When a full inhibitor layer of aniline (bound by aniline + OH* → C6H6N* + H2O) on a-Al$_{2}$O$_{3}$ (7.2 OH/nm²) (inhibitor coverage 4.5 nm⁻² (molecules), 1.11 nm² cell) is calculated with r²SCAN+rVV10 (remark: this method missed its lab check on layers' densities and losses; one patch of a glass that a learned potential made; the full layer is unfavourable at 200 °C and 100 Pa; the slab has a lower form), the mean reaction energy per molecule is 0.34 eV and the reaction energy of putting back the most weakly held molecule is 0.45 eV.